Er₃Fe₂Si₃ [Cmcm, no. 63]
functional: PBEsol
bulk modulus: 117 GPa

Mg5Au4Ge [P4/mmm]
functional: the RPA on the bulk modulus (on r2SCAN's orbitals)
bulk modulus by the RPA: 82 GPa